When Ni adatom on a freestanding GaS monolayer is calculated with r2SCAN+rVV10 with spin–orbit coupling (remark: the same atoms are lower as another defect; such values missed their lab check), the transition level ε(0/-) measured from the VBM is 2.87 eV, the transition level ε(0/-) measured down from the CBM is -0.07 eV and the ε(0/-1) − E_vac is -3.62 eV.
We ran RPBE//rev-vdW-DF2 on CH₃NCH₂(ads) → CH₃NCH(ads) + H(ads) on ε-TaN(10-11) (N termination) (remark: not checked against measurements) and found that its reaction energy with each species adsorbed separately is -0.63 eV.
When the gas-phase dissociative electron attachment e⁻ + GeF3(NH2) → GeF2(NH2)⁻ + F is calculated with ωB97M-V//ωB97X-D3(BJ) (remark: not checked against measurements), the thermochemical threshold at 0 K is 2.46 eV.
When an unsupported 5-cation-layer ZrO₂ (-111) slab cleaved from the monoclinic P21/c phase (after adsorption of 1 HF per 44 Å² on each of the two surfaces) is calculated with one-shot HSE06 on r2SCAN+rVV10 orbitals and geometries (remark: not checked against measurements), the γ_surf (mean of both faces, relative to the crystal and free HF at 0 K) is 0.42 J/m^2, the relative energy ΔE taking the bulk m-phase (P21/c) and isolated HF at 0 K as zero is 116.9 meV per cation and the energy of adsorption on the initially bare film, per HF (negative when energetically favoured) is -1.722 eV.